Computed values

| formula | symmetry | functional | remark | ΔE<sub>mix</sub> vs. P4/mmm Zr<sub>3</sub>Co<sub>2</sub>Au and P4/mmm Zr<sub>3</sub>Co<sub>2</sub>Ag [meV/atom] |
|---|---|---|---|---|
| Zr<sub>6</sub>Co<sub>4</sub>AgAu | I4/mmm, no. 139 | TM | doubtful: it includes the strain energy of another functional's geometry | 16.24 |